Computed values

Q: What does harmonic transition-state theory on r2SCAN+rVV10//rev-vdW-DF2 give for the reaction SiHCl* → SiH* + Cl* on Si-terminated tetragonal WSi2(112) (remark: the same calculation in rev-vdW-DF2 missed its lab check on barriers; a lower minimum than the products' lies just after the saddle)?
A: The log10 of the reverse rate constant in s⁻¹ at 300 °C, per site at unit coverages is 6.5.

Q: What does optB88-vdW//r2SCAN+rVV10 give for the reaction OH* + Si(nBu)(OH)3 → C4H11O3Si* + H2O (Si(nBu)(OH)3 = butyltrihydroxysilane) on amorphous HfO2 with 6.7 OH/nm² (A = 1.19 nm² per cell) (remark: not checked against measurements; one patch of a glass that a learned potential made)?
A: The energy of the adsorbed products relative to the separated reactants is -2.03 eV, the E(separated products) − E(separated reactants) is -1.02 eV and the desorption energy of the gaseous by-product is 1.00 eV.

Q: What does rev-vdW-DF2 give for the bimolecular surface reaction of RhCl(CO)2 and AlH3 adsorbates to AlH3Cl and Rh(CO)2 adsorbates on the (111) face of rhodium (remark: this method puts whole depositions too far uphill)?
A: The energy of reaction with all species adsorbed separately is -0.82 eV.

Task: estimate the r2SCAN-D4//ωB97X-D3(BJ) result for the gas-phase ion-pair formation e⁻ + PHBr → PH⁺ + Br⁻ + e⁻ (remark: not checked against measurements).
Answer: 0 K thermochemical threshold energy 9.89 eV

Q: What does rev-vdW-DF2//r2SCAN+rVV10 give for HNMe2 adsorbed on hydroxylated α-Al2O3(0001), with 15.3 bridging OH per nm² (0.73 intact molecules per nm²) (remark: not checked against measurements)?
A: The adsorption energy E_ads (negative = exothermic) is -0.60 eV.

Q: What does r2SCAN molecular dynamics give for one impact of a neutral 8 eV He atom on uncovered W(100) substrate (incident along the normal, on a line that passes 0.35 Å from W 1.5 Å below the top and 1.87 Å from W 3.1 Å below the top, slab at 0 K) (remark: not checked against measurements; one trajectory, not a mean)?
A: The exit energy of the reflected He is 7.12 eV, the fraction of incident energy retained by the reflected He is 89.0 %, the polar exit angle θ_f of scattered He, measured from the normal is 21 deg and the deflection angle of the reflected He from its incoming direction is 159 deg.

Q: What does r2SCAN-D4//ωB97X-D3(BJ) give for the gas-phase dissociation ZnMe(NMe2) → Zn(NMe2) + CH3 (remark: not checked against measurements)?
A: The BDE at 0 K is 3.01 eV.

Task: estimate the HSE06 on r2SCAN geometries result for an O atom (bonded to 2 In and 1 Ga; 3.54 Å from the defect) at interstitial H (charge -1; as a hydroxyl; nearest metals Ga at 2.5 Å, Zn at 2.5 Å, Ga at 2.9 Å, Zn at 2.9 Å and Zn at 3.2 Å) in low-density amorphous InGaZnO4 (4.75 g/cm³) (remark: such values missed their lab check; a learned potential made the glass; metals trap two of the electrons, and in HSE06 such forms are almost never as stable as charge +1; includes a lasting rearrangement of the glass).
Answer: ¹⁷O QCC (C_Q) 5.02 MHz

Task: estimate the HSE06 result for Cd on the Si site (Cd_Si) in quartz (SiO2) (P3_221, trigonal) (lowest-energy structure taken separately for each charge) (remark: a doubtful state; the supercell may bias an open shell's anisotropy; depends on the cell's size; it may have changed its form; not checked against measurements).
Answer: thermodynamic transition level ε(0/-1) relative to the valence band maximum under +2% biaxial strain in the (001) plane 2.058 eV

Q: What does LC-ωPBE-D3(BJ)/SMD//B3LYP-D4 with no outer waters give for the aqueous equilibrium [Ge(OH)5]⁻ + C2H5NO2 ⇌ [Ge(C2H4NO2)(OH)4]⁻ + H2O (ligand, in any protonation state: glycinate) (remark: not checked against measurements, and ωB97M-V/SMD's mean absolute error on binding constants is 8.1 log units)?
A: The logarithm of the equilibrium constant (log_10 K) at 25 °C is 3.9.

Q: What does CCSD(T)//ωB97X-D3(BJ) give for gaseous Hf(MeCp) (name: (methylcyclopentadienyl)hafnium) (remark: not checked against measurements; a ground state's spin is unsure; spin-contaminated; more diffuse functions might bind the anion more)?
A: The vertical detachment energy of the anion is 0.36 eV.

Q: What does r2SCAN+rVV10//rev-vdW-DF2 give for the conversion of adsorbed CH3C(C)CHC(CH3)CHO and adsorbed oxygen into adsorbed CH3C(C)CHC(CH3)CO and adsorbed OH on Ru(0001) (remark: the same calculation in rev-vdW-DF2 missed its lab check; a lower path, on which other bonds change too, may exist)?
A: The E_a relative to separately adsorbed reactants is 1.72 eV.

Task: estimate the HSE06 (relaxed in HSE06) + transition-state theory with r2SCAN prefactors result for H_i in a-In-Ga-O (In:Ga = 1:2) (sample #2, 180 atoms) (remark: a learned potential made the glass; the activation energy is too high, to judge by measurements).
Answer: trap-limited defect diffusivity at 100 °C as log10(D in cm²/s), E_F at the CBM, trapping in charge state -1 -18.4, trap-limited defect diffusivity at 200 °C as log10(D in cm²/s), E_F at the CBM, trapping in charge state -1 -14.8, trap-limited defect diffusivity at 300 °C as log10(D in cm²/s), E_F at the CBM, trapping in charge state -1 -12.4 and trap-limited defect diffusivity at 400 °C as log10(D in cm²/s), E_F at the CBM, trapping in charge state -1 -10.8

Task: estimate the ωB97M-V//ωB97X-D3(BJ) result for the gas-phase dissociative ionization e⁻ + Ir(hfac)(cod) → Ir(cod)⁺ + hfac + 2 e⁻ (cod: 1,5-cyclooctadiene, hfac: hexafluoroacetylacetonato) (remark: not checked against measurements).
Answer: 0 K thermochemical threshold energy 11.30 eV

Task: estimate the ωB97X-D3(BJ) result for gaseous CuCl(CO) (name: carbonylchlorocopper).
Answer: Hirshfeld charge on Cu 0.38 e, Hirshfeld charge on Cl -0.43 e and Hirshfeld (stockholder) charge of bound CO 0.05 e

Task: estimate the HSE06 result for Li on the Ga site (Li_Ga) in wurtzite GaN (P6_3mc, hexagonal) (net spin moment: 1 μB for charge -1, 0 μB for charge -2) (remark: such energies were too low in their lab check).
Answer: vertical emission energy for radiative electron capture at charge state -1 1.25 eV, optical ionization energy (vertical) for electron detrapping from charge -2 2.61 eV, classical (Franck-Condon) emission energy for radiative hole capture at charge -2 0.61 eV and vertical photoionization energy for hole emission from charge state -1 1.96 eV

Task: estimate the rev-vdW-DF2//r2SCAN+rVV10 result for the reaction H2(g) + F* → H* + HF(g) (exchange with a surface group; the two bonds swap partners) at a surface Ge atom on fluorine-passivated germanium (111) surface (A = 1.25 nm² per surface cell) (remark: not checked against measurements; a state may be no true minimum).
Answer: ΔE_rxn from the separated reactants to the adsorbed products, prior to desorption -0.08 eV and desorption energy of the gaseous product 0.21 eV

Task: estimate the r2SCAN result for a Ga atom (bonded to 4 O; 3.14 Å from the defect) at interstitial H (charge +1; as a hydroxyl; nearest metals Ga at 2.4 Å, Zn at 2.4 Å, Ga at 2.6 Å, In at 2.9 Å and Ga at 3.1 Å) in In-Ga-Zn oxide (amorphous, 1:3:6 metal atomic ratio) (remark: not checked against measurements; a learned potential made the glass; without the cell's charged background, about 0.2 eV higher per unit of positive charge; with the core hole its sign may differ).
Answer: initial-state chemical shift of the Ga 1s binding energy from its mean in the defect-free film 0.07 eV and initial-state Ga 1s core-level shift (CLS) from the same atom's binding energy in the pristine structure 0.04 eV

Task: estimate the r2SCAN result for manganese segregated at the Mo(001)∥TiN(001) coincidence interface (area per solute 0.79 nm², supercell with 8:9 surface cells, rotation angle 45°, in-plane strains in TiN of -0.7% and -0.7%) (remark: not checked against measurements; an idealized interface, with no sites tried inside the TiN).
Answer: solute free-surface segregation energy, Mo fracture surface vs bulk Mo substitutional site (negative if favourable) -1.22 eV

Task: estimate the rev-vdW-DF2//r2SCAN+rVV10 result for HexSH adsorbed on bare Cu2O(111) (coverage 0.81 per nm², intact) (remark: not checked against measurements).
Answer: adsorption energy E_ads (negative = exothermic) -1.79 eV

Task: estimate the r2SCAN result for a Ga atom (bonded to 3 O and 1 H; to 4 O without the defect; 1.87 Å from the defect) at an O vacancy holding one H (charge +1; as H on metal; the missing O was bonded to 2 Ga and 1 Zn; nearest metals Zn at 1.9 Å, Ga at 1.9 Å, Ga at 1.9 Å, Ga at 3.2 Å and Ga at 3.4 Å) in In-Ga-Zn oxide (amorphous, 1:1:4 metal atomic ratio) (remark: such values missed their lab check; a learned potential made the glass).
Answer: ⁷¹Ga quadrupole coupling C_Q (eQV_zz/h) 33.7 MHz and EFG asymmetry parameter η 0.27

Q: What does ωB97M-V//ωB97X-D3(BJ) give for gaseous MoO(OH)2 (name: dihydroxooxomolybdenum)?
A: The Mo 4d weight in the excess-electron MO of the relaxed anion is 60 %, the Mo 5s weight in the excess-electron MO of the relaxed anion is 33 %, the O 2p weight in the excess-electron MO of the relaxed anion is 4 % and the root-mean-square radius of the excess electron's orbital at the optimized anion geometry is 1.7 Å.

Q: What does r2SCAN with spin–orbit coupling + Boltzmann transport with a constant relaxation time give for Pt3Ga7 (Im-3m) (r2SCAN structure) (remark: the same calculation in r2SCAN missed its lab check on Hall coefficients for a constant mean free path; the mean Hall coefficient's sign depends on the scattering that is assumed)?
A: The weak-field ordinary Hall coefficient at 295 K is 0.536 ×10⁻¹⁰ m³/C.

Task: estimate the DD-PBE0 on HSE06 geometries result for interstitial In in zinc-blende InP (F-43m) (charge +2, spin 1/2, about Td symmetry, nucleus: In with 4 P at 2.62 Å and 6 In at 3.14 Å, part of the defect and with the most spin).
Answer: spin-up minus spin-down electron count in the atom's Voronoi cell 0.221 electrons